Calculations on the initial uptake of GeCl4 with no inhibitor on H-terminated Si(110) with every top Si atom bearing one H, relative to amorphous SiO2 carrying 4.1 OH per nm² (precursor at 10 Pa) with transition-state theory on rev-vdW-DF2//r²SCAN+rVV10 (no better than guessing on published processes) (remark: this method missed its lab check on sticking probabilities; first steps on ideal surfaces, not a film's selectivity; one patch of a glass that a learned potential made; the limits are for a further step that takes 1 s or no time; the reference surface relaxed to a lower form; the slab has a lower form; this approach missed its lab check on selectivity; uptake on SiO2 may be too high) yield a lower limit of log10 of the uptake rate on hydrogen-terminated silicon (110) over that on SiO2 at 400 °C of -10.1, a lower limit of log10 of the uptake rate on hydrogen-terminated silicon (110) over that on SiO2 at 500 °C of -8.7, a lower limit of log10 of the uptake rate on hydrogen-terminated silicon (110) over that on SiO2 at 600 °C of -7.7, an upper estimate of the decadic logarithm of the uptake-rate ratio of H-terminated Si(110) to SiO2 at 400 °C of -6.1, an upper estimate of the decadic logarithm of the uptake-rate ratio of H-terminated Si(110) to SiO2 at 500 °C of -5.2 and an upper estimate of the decadic logarithm of the uptake-rate ratio of H-terminated Si(110) to SiO2 at 600 °C of -4.5.